[r2SCAN on r2SCAN+rVV10 geometries] (2×1)-reconstructed Si0.5Ge0.5(100) with each dimer atom capped by a single H, surface Ge atom (bonded to H and 2 Ge, and to N of the adsorbate; level with the adsorbate-free surface's top heavy atom) beside reacted NF3 (split into F2N (on Ge) and F (on Si)), surface coverage 0.82 nm⁻² (remark: one random arrangement of the alloy; other products may be lower): Bader charge on Ge in the ground state = 0.75 e, final-state Bader charge of Ge, including the core-hole charge = 0.57 e